Calculated properties

When CaCuIn2 in Cmcm (at 0.5 GPa) is calculated with GGA-PBEsol, the lowest zone-center optical phonon frequency (negative if imaginary) is 69.39 cm^-1.